First-principles data

DFT-PBEsol gives murdochite-type Mg₆MnO₈ (remark: doubtful) an orientationally averaged effective hole mass (harmonic average) of 5.702 m₀.
DFT-PBEsol predicts that NaLiZnO2 (P3m1) (-3.6% uniaxial strain along [0001]) has an orientationally averaged effective hole mass (harmonic average) of 1.099 m₀, a strain energy of 5.030 meV/atom and a uniaxial tensile stress (negative in compression) of -3.870 GPa.